DFT results

According to HSE06, an O vacancy with added H near the interface of amorphous ZrO2 on amorphous Al2O3 (1.9 Å into the amorphous Al2O3 from interface 1) (remark: one site in one model; the passivant doesn't stay bonded at the defect; this method missed its lab check) has a Fermi contact coupling of 27Al at the atom carrying the most spin, charge state +2 of 603.9 MHz.